When a (2 2 1)-oriented surface of Cu$_{5}$Pd$_{3}$ (Cmmm) is calculated with RPBE, the adsorption energy of H by RPBE is -0.28 eV, the adsorption energy of S by RPBE is -1.04 eV and the adsorption energy of H less that of S by RPBE is 0.77 eV.